Hf₃TiGe₇TcF₃₂ in P1, No. 1 was studied in HSE06, where its calculated band gap equals 2.9 eV. Within r²SCAN, Mg₂CdP₂(112) in I4̄2d, No. 122 is found to have a surface energy of 0.6 J/m2. SrHfAs2 in R-3m was studied in r2SCAN+rVV10, where its net moment equals 0.0 μB/atom. Rh₂InAl(001) in P4/mmm, No. 123 was studied in RPBE, where its adsorption energy of H by RPBE equals -0.21 eV. RbTlMgSnO₄ in R3c, No. 161 was studied in HSE06, where its net moment equals 0.0 μB/atom. ZnIn₂SnN₄ in Pmn2₁, No. 31 was studied in r2SCAN+rVV10, where its energy of formation equals -0.1 eV/atom. Within r²SCAN, Bi₂Zr₆O₁₅ in Pc, No. 7 is found to have a share of the equilibrium shape on its main form of face of 63 % and an elongation of the equilibrium shape of 1.04. ThTe₂ in P3̄m1, No. 164 was studied in r2SCAN+rVV10, where its bulk modulus equals 22 GPa.